First-principles data

pristine W(110), C atom (bonded to 2 H and 2 C, and to W of the surface) of intact adsorbed butanal, adsorbate coverage of 0.88 per nm² by r²SCAN ΔSCF on r²SCAN+rVV10 geometries (remark: not checked against measurements) -> core-level C 1s binding-energy shift (relative to C bonded to 2 H and 2 C in gaseous butanal, 1.50 and 1.52 Å from its heavy neighbours, after adding the adsorbate-free surface's work function) -1.08 eV, initial-state part of the C 1s shift (relative to C bonded to 2 H and 2 C in gaseous butanal, 1.50 and 1.52 Å from its heavy neighbours, after adding the adsorbate-free surface's work function) 1.75 eV, final-state (screening) part of the C 1s shift (relative to C bonded to 2 H and 2 C in gaseous butanal, 1.50 and 1.52 Å from its heavy neighbours, after adding the adsorbate-free surface's work function) -2.83 eV
4H-SiC in P6_3mc, No. 186, C-P pair (C_Si–P_Si), 4H polytype, charge -1, on the Si site with 4 C at 1.88 to 1.89 Å, atom: C with 1 P at 1.70 Å and 2 Si at 1.81 to 1.82 Å, 1.7 Å from the defect by PBEsol ΔSCF on r²SCAN geometries (remark: such values missed their lab check) -> C 1s BE shift referenced to the same crystallographic site in the pristine host -1.28 eV, C 1s binding energy minus its site-averaged value in the defect-free lattice -1.31 eV
pristine Ir(111), C atom (in C14H17Ru; bonded to H, 2 C and Ru, and to Ir of the surface) of the adsorbed product of the step Ru(EtCp)2 → C14H17Ru* + H* (Ru(EtCp)2 dissociates at a C-H bond of an ethyl's CH3), adsorbate coverage of 0.98 per nm² by PBEsol ΔSCF on r²SCAN+rVV10 geometries (remark: not checked against measurements; the product may have lower forms) -> core-level C 1s binding-energy shift (relative to C bonded to H, 2 C and Ru in gaseous Ru(EtCp)2, the lower in binding energy of 2 such, after adding the adsorbate-free surface's work function) 0.37 eV
non-crystalline Ta2O5 carrying 4.7 OH per nm² of surface, C atom (in C8H20N2OTa; bonded to 3 H and C; C-C 1.52 Å) of the adsorbed product of the step O-Ta(NtBu)(NEt2)2* + H2O → O-Ta(NtBu)(NEt2)(OH)* + HNEt2 (earlier: Ta(NtBu)(NEt2)3 binds at O-H and loses NEt2 as HNEt2), adsorbate coverage of 0.79 per nm² by HSE06 ΔSCF on r²SCAN+rVV10 geometries (remark: not checked against measurements; one small patch, and a learned potential made the glass; the surface is metastable, as it has a lower form; the product may have lower forms) -> core-level C 1s binding-energy shift (relative to C bonded to 3 H and C in gaseous Ta(NtBu)(NEt2)3, C-C 1.53 Å) 0.05 eV
hydroxylated m-HfO2(-111) slab with 2.3 singly coordinated and 2.3 bridge-bonded OH groups per nm² of surface, C atom (in C10H14IrO4; bonded to O and 2 C; one of 4 alike) of the adsorbed product of the step O-H* + Ir(acac)3 → O-Ir(acac)2* + Hacac, adsorbate coverage of 0.76 per nm² by PBEsol ΔSCF on r²SCAN+rVV10 geometries (remark: not checked against measurements; the product may have lower forms; less sure, as electrons probably drifted into a level that the hole pulls down) -> core-level C 1s binding-energy shift (relative to C bonded to O and 2 C in gaseous Ir(acac)3) 0.02 eV
pristine Al(111), C atom (in CH3; bonded to 3 H, and to Al of the surface; one of 2 alike) of the adsorbed product of the step AlMe2* → AlMe* + Me* (earlier: AlMe3 monomer dissociates at its bond to Me), adsorbate coverage of 0.91 per nm² by r²SCAN ΔSCF on r²SCAN+rVV10 geometries (remark: not checked against measurements; the product may have lower forms) -> C 1s CLS (reference: C bonded to 3 H and Al in TMAl gas, WF of the adsorbate-free surface added) -2.29 eV, initial-state part of the C 1s shift (relative to C bonded to 3 H and Al in gaseous AlMe3, after adding the adsorbate-free surface's work function) 0.29 eV, final-state (screening) part of the C 1s shift (relative to C bonded to 3 H and Al in gaseous AlMe3, after adding the adsorbate-free surface's work function) -2.58 eV
SiO2-covered 4H-SiC(1-100), C atom (bonded to 1 C at 1.55 Å and 3 Si at 1.93 to 1.96 Å; bonded to the added C; 1.1 Å into the 4H-SiC from the interface) at interstitial C (charge 0; 0.9 Å into the 4H-SiC from the interface) in a stack by r²SCAN ΔSCF on HSE06 geometries (remark: atoms' shifts narrowly missed their lab check; one small model of the interface; includes a wider rearrangement of the stack; atoms move off their sites) -> C 1s XPS chemical shift from the mean binding energy in the defect-free 4H-SiC interior 0.99 eV
α-cristobalite SiO2(101) with 4.9 single silanols per nm², C atom (in a molecule with no bond to the surface; bonded to 3 H and C; one of 2 alike) of intact adsorbed acetylacetone (enol), coverage 0.61 per nm² by r²SCAN ΔSCF on r²SCAN+rVV10 geometries (remark: not checked against measurements) -> C 1s core-level shift relative to C bonded to 3 H and C in gas-phase Hacac, averaged over 2 such atoms -0.18 eV, initial-state part of the C 1s shift (relative to C bonded to 3 H and C in gaseous Hacac, a mean over 2 such atoms) 0.57 eV, final-state (screening) part of the C 1s shift (relative to C bonded to 3 H and C in gaseous Hacac, a mean over 2 such atoms) -0.75 eV
non-crystalline Al2O3 carrying 7.2 OH per nm² of surface, C atom (in a molecule with no bond to the surface; bonded to 2 H and 2 C) of intact adsorbed (2,4-dimethylpentadienyl)(ethylcyclopentadienyl)ruthenium, adsorbate coverage of 0.90 per nm² by PBEsol ΔSCF on r²SCAN+rVV10 geometries (remark: not checked against measurements; one small patch, and a learned potential made the glass; the surface is metastable, as it has a lower form) -> core-level C 1s binding-energy shift (relative to C bonded to 2 H and 2 C in gaseous Ru(EtCp)(dmpd)) -0.62 eV
bare Cu(111), C atom (bonded to 3 H and In; one of 2 alike) of intact adsorbed (3-dimethylaminopropyl)dimethylindium, coverage 1.14 per nm² by r²SCAN ΔSCF on r²SCAN+rVV10 geometries (remark: not checked against measurements; partly dissociated, with a bond stretched by over 18%; at best metastable, as a reacted form is lower) -> core-level C 1s binding-energy shift (relative to C bonded to 3 H and In in gaseous InMe2(dmp), after adding the adsorbate-free surface's work function) -1.16 eV, initial-state part of the C 1s shift (relative to C bonded to 3 H and In in gaseous InMe2(dmp), after adding the adsorbate-free surface's work function) 1.10 eV, final-state (screening) part of the C 1s shift (relative to C bonded to 3 H and In in gaseous InMe2(dmp), after adding the adsorbate-free surface's work function) -2.26 eV
bare (110) face of InP, C atom (in C2H5Zn; bonded to 2 H, C and Zn) of the adsorbed product of the step ZnEt2 → ZnEt* + Et*, adsorbate coverage of 0.68 per nm² by PBEsol ΔSCF on r²SCAN+rVV10 geometries (remark: not checked against measurements; the product may have lower forms) -> C 1s binding energy shift referenced to C bonded to 2 H, C and Zn in gaseous diethylzinc -0.71 eV
ZrO2(-111) (monoclinic, hydroxylated, bridging OH at 4.5 nm⁻²), C atom (in C9H17N2O3Zr; bonded to 2 H, N and O) of the adsorbed product of the step O-Zr(C5H5)(NMe2)2* + O3 → O-Zr(C5H5)(NMe2)(NMeCH2-OOOH)* (earlier: ZrCp(NMe2)3 binds at O-H and loses NMe2 as HNMe2), adsorbate coverage of 0.75 per nm² by r²SCAN ΔSCF on r²SCAN+rVV10 geometries (remark: not checked against measurements; the product may have lower forms) -> shift in C 1s binding energy from that of C bonded to 3 H and N in tris(dimethylamido)cyclopentadienylzirconium vapour 0.72 eV, initial-state part of the C 1s shift (relative to C bonded to 3 H and N in gaseous ZrCp(NMe2)3) 2.08 eV, final-state C 1s core-level shift contribution relative to the C bonded to 3 H and N in free ZrCp(NMe2)3 molecules -1.36 eV